Computed values

A Ga atom (bonded to 4 O at 1.80 to 1.85 Å) in a-InGaZnO4 obtained at a quenching rate of 3 K ps⁻¹ (quenched, defect-free, sample ID 4) was studied in LAK on r2SCAN geometries (remark: such values missed their lab check; a learned potential made the glass), where its quadrupole coupling C_Q of ⁷¹Ga equals 10.8 MHz.